First-principles data

[PBEsol] Bi3In2Ca2, (001)-oriented slab, approximately 10 Å in thickness, {0001}-oriented in the parent hexagonal frame, thallium in place of the outermost indium: mean nearest-neighbour (NN) spacing = 3.167 Å, thickness between the outermost atoms = 8.279 Å, first-neighbor distance from a substitutional site to the film's host atoms = 3.173 Å
[r²SCAN] Al5Ru6P(001) surface in Immm, 18.8 Å thick: mean nearest-neighbour (NN) spacing = 2.508 Å, film thickness t from the outermost nuclear positions = 17.02 Å, min. internuclear distance = 2.417 Å
[PBEsol] SnCuSb(11-20) surface in P3m1, 6.1 Å thick: mean nearest-neighbour (NN) spacing = 2.587 Å, film thickness t from the outermost nuclear positions = 4.977 Å, min. internuclear distance = 2.472 Å
[r²SCAN] ZnCo2ScGe2(11-20) surface in P-3m1, 7.9 Å thick: mean nearest-neighbour (NN) spacing = 2.420 Å, film thickness t from the outermost nuclear positions = 6.343 Å, min. internuclear distance = 2.307 Å